Simulation summary

Formula; Symmetry; System; Functional; Result
rhombohedral Zn3Ga2O6; R3m, #160; -; r2SCAN meta-GGA; max. principal κL (300 K, BTE, r2SCAN) 11.01 W/m·K
monoclinic MgZn2Se3; Cc, #9; -; r2SCAN meta-GGA; max. principal κL (300 K, BTE, r2SCAN) 12.26 W/m·K
NaCl-type barium monotelluride; -; -; r2SCAN meta-GGA; max. principal κL (300 K, BTE, r2SCAN) 8.36 W/m·K
tetragonal ordered Hg0.2Cd0.8S; I-4m2, #119; -; r2SCAN meta-GGA; max. principal κL (300 K, BTE, r2SCAN) 2.86 W/m·K
Ba2ZnN2; I4/mmm; -; r2SCAN meta-GGA; "max. principal κL (300 K, BTE, r2SCAN) 3.25 W/m·K; relative increase in r²SCAN κ_lat at T = 300 K on removing phonon-isotope scattering 0.7 %"
M-YTaO4; C2/c; -; r2SCAN meta-GGA; max. principal κL (300 K, BTE, r2SCAN) 6.47 W/m·K
rhombohedral CaBi2Se4; R-3m, #166; -; r2SCAN+rVV10; max. principal κL (300 K, BTE, r2SCAN) 3.16 W/m·K
tetragonal ordered Mg0.25Zn0.75Te; I-42m, #121; -; r2SCAN+rVV10; "max. principal κL (300 K, BTE, r2SCAN) 13.15 W/m·K; gain in phonon thermal conductivity at 300 K on removing isotope scattering (r2SCAN with a dispersion correction) 3.1 %"
rhombohedral aluminium carbide; R-3m, #166; -; r2SCAN+rVV10; max. principal κL (300 K, BTE, r2SCAN) 29.52 W/m·K
ZnSnAsP; I212121; -; r2SCAN+rVV10; max. principal κL (300 K, BTE, r2SCAN) 25.81 W/m·K
monoclinic PbTi2O6; C2/m, #12; -; r2SCAN meta-GGA; max. principal κL (300 K, BTE, r2SCAN) 7.16 W/m·K
monoclinic PbZrO4; P2/c, #13; temperature: 300; r2SCAN meta-GGA; "max. principal κL (300 K, BTE, r2SCAN) 10.40 W/m·K; average LTC at 300 K excluding isotope scattering, from r2SCAN Boltzmann transport calculations 8.93 W/m·K; four-phonon scattering rate of heat-carrying phonons normalized to their total rate at 300 K (Boltzmann equation, r2SCAN functional) 3.4 %; Λ at κ_cum/κL = 0.5 (r2SCAN phonon BTE, 300 K) 45.8 nm; r2SCAN phonon thermal conductivity in the a direction at 300 K from Boltzmann transport theory 9.64 W/m·K; lattice thermal conductivity along the b axis at 300 K (BTE, r2SCAN) 6.84 W/m·K"
triclinic MgNb4O10; P1, #1; -; r2SCAN meta-GGA; max. principal κL (300 K, BTE, r2SCAN) 7.38 W/m·K
chalcopyrite cadmium silicon diarsenide; I-42d, #122; -; r2SCAN meta-GGA; "max. principal κL (300 K, BTE, r2SCAN) 7.89 W/m·K; proportion of κ_lat remaining with grain-boundary scattering in 50 nm grains at 300 K (r²SCAN meta-GGA) 31 %"
monoclinic GaSiO3; C2/c, #15; temperature: 300; r2SCAN meta-GGA; "max. principal κL (300 K, BTE, r2SCAN) 14.30 W/m·K; average LTC at 300 K excluding isotope scattering, from r2SCAN Boltzmann transport calculations 8.88 W/m·K; four-phonon scattering rate of heat-carrying phonons normalized to their total rate at 300 K (Boltzmann equation, r2SCAN functional) 21.0 %; Λ at κ_cum/κL = 0.5 (r2SCAN phonon BTE, 300 K) 66.0 nm; r2SCAN phonon thermal conductivity in the a direction at 300 K from Boltzmann transport theory 6.68 W/m·K; lattice thermal conductivity along the b axis at 300 K (BTE, r2SCAN) 7.02 W/m·K"
hexagonal CaLa4Si3O13; P6_3, #173; -; r2SCAN meta-GGA; max. principal κL (300 K, BTE, r2SCAN) 2.03 W/m·K